When a neutral missing Nb atom in NbZn$_2$Ga in P4/mmm (32-atom supercell, referenced to the pure elements) is calculated with BEEF-vdW (remark: doubtful: it includes the strain energy of another functional's geometry), the defect formation energy is 1.11 eV.
We ran rev-vdW-DF2 on Sr$_4$Ag(001) in I4/m (4.0 Å thin film) and found that its work function is 2.67 eV.
When VTa$_2$NbC$_4$ in R3m is calculated with r²SCAN, the energy of formation is -0.66 eV/atom.
We ran HISS on a neutral missing Ti atom in Ti$_4$CoBi$_2$ in C2/c (supercell of 28 atoms) and found that its density of states within about 0.4 eV of the Fermi level is 0.505 states/eV per atom.
We ran PBEsol on NpB$_{12}$(001) in Fm$\bar{3}$m (3.7 Å thin film) and found that its mean distance to the nearest neighbour is 1.752 Å, its distance between the film's outermost nuclei is 2.417 Å and its shortest distance between two atoms is 1.645 Å.
When Ru$_3$PtNi$_2$(100) in Pmma (5.6 Å thin film) is calculated with PET-OMat-S (machine-learned potential), the surface energy is 2.40 J/m2.
When Sb at the Sn position in SrIn$_2$SnO$_6$ in R3 (substitution level 1/4) is calculated with HSE06, the computed widest gap near the Fermi level is 2.657 eV and the computed gap between filled and empty levels is 0.000 eV.
When Ca$_2$MgRh$_2$(100) in P4/mbm (13.9 Å thin film) is calculated with r²SCAN+rVV10, the work function is 3.05 eV.
We ran AM05 on HfRhNiZn(100) in I$\bar{4}$m2 (10.1 Å thin film) and found that its computed band gap is 0.00 eV.
When Ba3Sr3Ca in P63/m is calculated with PET-OMat-S (machine-learned potential), the volume is 56.6 Å³/atom.
We ran r²SCAN+D3(BJ) on a two-dimensional crystal of As in P$\bar{3}$m1 (2-layer stack) and found that its cleavage energy is 0.33 J/m2.
When the (11-20) surface of Pt3CuAl6 in P3m1 (6.3 Å film) is calculated with r²SCAN, the computed band gap is 0.00 eV.
We ran MS-PBEl on Sn substituting for Al (8-fold site) in Ca3Ag2Al9 in C2/m (1 in 18) and found that its density of states within about 0.4 eV of the Fermi level is 0.282 states/eV per atom.
When the (010) surface of RuNi4 in Immm (3.5 Å film) is calculated with PET-OMat-S (machine-learned potential), the surface energy is 2.40 J/m2.
We ran PBEsol on Pd at the Mo position in γ-MoC (substitution level 1/18) and found that its density of states within about 0.4 eV of the Fermi level is 0.288 states/eV per atom.
We ran r²SCAN on BaLaNSe in Pca2$_1$ and found that its energy of formation is -1.87 eV/atom.
We ran PBEsol on Ti$_2$Pt$_3$Zn(100) in C2/m (8.2 Å thin film) and found that its density of states within about 0.2 eV of the Fermi level is 0.747 states/eV per atom, its spin polarisation near the Fermi level is 12.98 % and its largest spin moment on one atom is 0.252 μB.
We ran LDA on the (100) surface of ScNi2B2C in I4/mmm (6.7 Å film) and found that its density of states within about 0.2 eV of the Fermi level is 0.583 states/eV per atom.
We ran PBEsol on Sc$_3$TiIr$_4$(110) in P4/mmm (10.9 Å thin film) and found that its work function is 4.24 eV.
When a neutral H interstitial defect in RbBeF$_3$ in P2$_1$2$_1$2$_1$ (supercell of 40 atoms) is calculated with OFR2, the net spin moment of the cell is 1 μB.
We ran r²SCAN on Ag$_2$Al$_6$As$_3$PTe$_4$ in Fmm2 and found that its volume is 26.2 Å³/atom.
When YPdGa2 in Cmcm is calculated with PBEsol+DMFT, the largest lasting moment of a d shell in the paramagnet is 0.013 μB, the largest instantaneous moment of a d shell is 0.783 μB and the mass enhancement of the quasiparticles is 1.005.
When Hf2S3 in R-3 is calculated with r²SCAN+SOC, the density of states within about 0.4 eV of the Fermi level is 0.367 states/eV per atom.
We ran r²SCAN on Cu$_2$HgGeS$_3$Se(010) in Cm (3.9 Å thin film) and found that its computed band gap is 1.21 eV.
When As at the S position (6-fold site) in RaMg$_2$S$_3$ in Immm (substitution level 1/27) is calculated with PBEsol, the net spin moment of the cell is 1 μB and the largest spin moment on one atom is 0.399 μB.
When the (0001) surface of VCo3 in R-3m (19.9 Å film) is calculated with PBEsol (remark: doubtful), the work function is 5.14 eV.
When the (100) surface of CdHg2ZnS4 in I-42m (8.6 Å film) is calculated with HSE06, the computed smallest direct gap is 1.971 eV.
We ran PBEsol on MgCu$_2$GeTe$_4$ in I$\bar{4}$2m and found that its shear modulus (Hill average) is 19.51 GPa, its Young's modulus (Hill average) is 51.98 GPa, its elastic constant C11 is 68.74 GPa and its elastic constant C12 is 44.82 GPa.
When Fe$_3$Ir(0001) in R$\bar{3}$m (4.3 Å thin film) is calculated with HSE06 (remark: doubtful: it includes the strain energy of another functional's geometry), the surface energy is 2.54 J/m2.
We ran PBEsol on MgZr$_5$Zn$_4$(110) in P4/mmm (9.4 Å thin film) and found that its density of states within about 0.2 eV of the Fermi level is 0.939 states/eV per atom.
We ran HISS on Sr$_2$Ag$_2$Ga(100) in C2/c (20.0 Å thin film) and found that its work function is 2.37 eV.
When Si substituting for In in V4InAlC2 in P-6m2 (1 in 4) is calculated with r²SCAN+SOC, the density of states within about 0.4 eV of the Fermi level is 0.591 states/eV per atom.